Relaxed structures from a DFT study of the gas-phase ligand exchange ScH2Br + SiH4 → ScH3 + SiH3Br

They can include metastable forms and fragments. Learned potentials proposed many of the starting structures.

The reactants' complex (1 Br, 6 H, 1 Sc and 1 Si atoms, singlet), relaxed in ωB97X-D3(BJ):
9
pbc="F F F"
Sc -1.059 -0.973 0.019
Br -3.404 -0.333 -0.297
H 0.115 -0.864 -1.373
H -0.681 -2.143 1.345
Si 1.053 0.849 -0.005
H 1.013 -0.441 0.771
H 1.493 1.888 0.963
H -0.419 1.13 -0.212
H 1.891 0.888 -1.212
